We ran RPBE on W diffusion along the [1-210] symmetric tilt boundary with a (10-13) boundary plane in hcp Ru (remark: the same calculation in r2SCAN missed its lab check) and found that its W_Ru–V_Ru pair migration barrier along [1-210] is 1.21 eV and its W_Ru–V_Ru pair migration barrier along [30-3-2] is 2.80 eV.